DFT results

tetragonal Sn2Ba2S5O in I4/mmm by AM05 (remark: doubtful: the cell and its end members may not have kept one structure) -> energy of mixing from BaSnO3 and BaSnS3 in the Pm-3m structure 35.37 meV/atom